DFT results

La2YNbO7 in Ama2 by DFT (PBE) → hole mass (harmonic mean over directions) 1.616 m_e
InGaSe2 in Cm by vdW-DF2 → hole mass (harmonic mean over directions) 0.118 m_e
GeHfO8Sn2 in I-4m2 by DFT (LDA) (remark: doubtful) → hole mass (harmonic mean over directions) 2.100 m_e
Cs2SiCl3F3 in Fmm2 by r²SCAN+rVV10 → hole mass (harmonic mean over directions) 1.524 m_e
GaAlAsSb in R3m by DFT (r2SCAN) → hole mass (harmonic mean over directions) 0.131 m_e
Ge3PbTe4 in Cm by revPBE → hole mass (harmonic mean over directions) 0.266 m_e
Cd4HgS6Zn in Pm by DFT (PBEsol) → hole mass (harmonic mean over directions) 0.244 m_e, energy of mixing from Cd5HgS6 and Zn5HgS6 in the Pm structure 7.575 meV/atom
GaO3Y in R3c by DFT (PBEsol) → hole mass (harmonic mean over directions) 2.574 m_e
HfSe4Zr in C2/m by DFT (PBEsol) → hole mass (harmonic mean over directions) 0.280 m_e
MnP2SnS6 in C2, sheet, 1 layer by rev-vdW-DF2 → hole mass (harmonic mean over directions) 0.784 m_e, largest spin moment on one atom 4.212 μB
SSeSi in P3m1, 2D sheet, 3-layer stack by PBEsol+D3(BJ) → hole mass (harmonic mean over directions) 0.376 m_e
InSbSe3 in R3m, 2D sheet, 2-layer stack by r²SCAN+D4 → hole mass (harmonic mean over directions) 0.485 m_e
HfLi4O6Zr in C2 by DFT (PBE) (remark: doubtful) → hole mass (harmonic mean over directions) 1.257 m_e
Al3As2P in I-4m2 by DFT (PBE) → hole mass (harmonic mean over directions) 0.267 m_e, shear modulus (Hill average) 42.16 GPa, Young's modulus (Hill average) 105.9 GPa, elastic constant C11 136.8 GPa, elastic constant C12 27.62 GPa
AlF9FeGa in P3m1 by DFT (PBE) (remark: doubtful) → hole mass (harmonic mean over directions) 2.071 m_e
Cd3SSeTe in Cm by PBE+D3(BJ) → hole mass (harmonic mean over directions) 0.184 m_e, energy of mixing from Cd3S2Se and Cd3Te2Se in the Cm structure 9.621 meV/atom
C4Si3Sn in P-43m by LAK (remark: doubtful) → hole mass (harmonic mean over directions) 0.647 m_e
MgS3TeZn3 in Amm2 by DFT (LDA) → hole mass (harmonic mean over directions) 0.269 m_e, energy of mixing from Zn4S3Te and Mg4S3Te in the Amm2 structure -26.45 meV/atom
Cd3S2Te2Zn in Cmm2 by DFT (PBE) → hole mass (harmonic mean over directions) 0.184 m_e
2H-MoTe2 in P63/mmc, sheet, 1 layer by DFT (LDA) → hole mass (harmonic mean over directions) 0.693 m_e
Mg2N4SiSn in P21 by DFT (PBEsol) (remark: doubtful) → hole mass (harmonic mean over directions) 1.825 m_e
Nb2O8ScY in P2 by DFT (r2SCAN) → hole mass (harmonic mean over directions) 2.401 m_e
Ge2N4Sn in P21/m by DFT (PBEsol) (remark: doubtful) → hole mass (harmonic mean over directions) 5.091 m_e
AlInN2 in P3m1 by PW91 → hole mass (harmonic mean over directions) 0.383 m_e
N4O3ScSi3Y in Cmm2 by DFT (LDA) → hole mass (harmonic mean over directions) 1.443 m_e
BiGeSbTe4 in R3m, 2D sheet, layer count 1 by rVV10 (remark: doubtful: the gap is so narrow that the bands may be inverted) → hole mass (harmonic mean over directions) 0.468 m_e
S3Se5Sn4 in P1 by DFT (LDA) → hole mass (harmonic mean over directions) 0.362 m_e, energy of mixing from SnS2 and SnSe2 in the I-42d structure 3.717 meV/atom
3R-MoSe2, 2D sheet, layer count 1 by DFT (LDA) → hole mass (harmonic mean over directions) 0.662 m_e
Ge2O8SiSn in Pm by DFT (PBE) → hole mass (harmonic mean over directions) 1.428 m_e
GeO8Si2Sn in P-1 by DFT (PBE) → hole mass (harmonic mean over directions) 1.412 m_e, energy of mixing from SnGe3O8 and SnSi3O8 in the C2/m structure 1.849 meV/atom
BaHf2O6Sr in Cmcm by rSCAN (remark: doubtful) → hole mass (harmonic mean over directions) 2.039 m_e
BaO4Te in I41/a by DFT (PBEsol) (remark: doubtful) → hole mass (harmonic mean over directions) 6.512 m_e